Calculated properties

## Ti2Cr2C3 (space group R-3m), on the lattice of Ti2Mo2C3
HSE06 hybrid DFT results
remark: doubtful: the cells may be in different spin or electronic states, so their differences needn't come from the stated change
net magnetic moment: 0.69 μB per atom

## orthorhombic Co5Ni (space group Cmmm), -0.8% uniaxial strain along [100]
v2-sregTM results
net magnetic moment: 1.55 μB per atom

## hexagonal RbGdS2 (space group P63/mmc)
PBEsol+SOC results
net magnetic moment: 1.74 μB per atom

## tetragonal RhCo4 (space group I4/m)
r2SCAN meta-GGA results
net magnetic moment: 1.67 μB per atom

## Cr2Co3Sn2 (space group R3m), +1% biaxial strain in the (0001) plane
DFT (PBEsol) results
net magnetic moment: 0.72 μB per atom

## tetragonal Ca2Cu2CoO2S2 (space group I4/mmm)
HSE06 hybrid DFT results
net magnetic moment: 0.11 μB per atom

## monoclinic MnAu4 (space group C2/m)
DFT (PBEsol) results
remark: not the ground state
net magnetic moment: 0.00 μB per atom
measured: MnAu4 (Ni4Mo type, I4/m): saturation moment per atom 0.83 μB (0 K, ordered state)

## hexagonal vanadium(IV) telluride (space group P63mc), +2.25% biaxial strain in the (0001) plane
rev-vdW-DF2 results
net magnetic moment: 0.31 μB per atom

## tetragonal Fe5Pt4Mn (space group P4/mmm)
r2SCAN meta-GGA results
net magnetic moment: 2.05 μB per atom

## trigonal KMnVF6 (space group P312)
r2SCAN meta-GGA results
net magnetic moment: 0.78 μB per atom

## trigonal La3TiAl2O9 (space group P-3m1)
HSE06 hybrid DFT results
net magnetic moment: 0.07 μB per atom

## antifluorite dipotassium hexachlororhenate
WC results
remark: not the ground state
net magnetic moment: 0.33 μB per atom

## trigonal Hf2TiCr3C2 (space group P3m1)
DFT-LDA results
remark: doubtful: the smearing may have much effect on the result
net magnetic moment: 0.00 μB per atom

## hexagonal Mn3Sn (space group P63/mmc), at 4 GPa
DFT (PBEsol) results
net magnetic moment: 1.22 μB per atom

## trigonal ordered VMoSe0.5Te3.5 (space group P3m1), on the lattice of W2Mo2SeTe7
DFT-LDA results
net magnetic moment: 0.13 μB per atom

## orthorhombic TaMn2B4 (space group Immm)
MS-B86bl results
net magnetic moment: 0.59 μB per atom

## orthorhombic FeCoPtPd (space group Pmmm)
DFT (PBEsol) results
net magnetic moment: 1.37 μB per atom

## tetragonal oxygen (space group P42/mnm)
SCAN0 results
net magnetic moment: 1.00 μB per atom

## Pt4Ni5 (space group I4/mmm), +0.8% biaxial strain in the (001) plane
r2SCAN meta-GGA results
net magnetic moment: 0.62 μB per atom

## monoclinic MnV2Te4 (space group Cm)
DFT (PBEsol) results
remark: doubtful: a reported test of magnetic order or of stability may not show what is said of it
net magnetic moment: 0.45 μB per atom

## MnN (space group I4/mmm)
WC results
net magnetic moment: 0.00 μB per atom

## trigonal BaFeS2O8 (space group P-3m1), -1.5% uniaxial strain along [0001]
r2SCAN meta-GGA results
net magnetic moment: 0.33 μB per atom

## FeRh3 (space group P63/mmc), on the lattice of NbRh3
HSE06 hybrid DFT results
net magnetic moment: 1.22 μB per atom

## cubic ordered Hf0.5Zr0.5Fe2 (space group F-43m), -1% uniaxial strain along [001]
DFT-LDA results
net magnetic moment: 0.63 μB per atom